Computed values

According to r²SCAN, trigonal MgCa3Ge5O14 (P321) has a ΔEf of -2.40 eV atom⁻¹.
At the r²SCAN level, orthorhombic ReVSi4 (F222) shows a V/N of 12.6 Å^3/atom.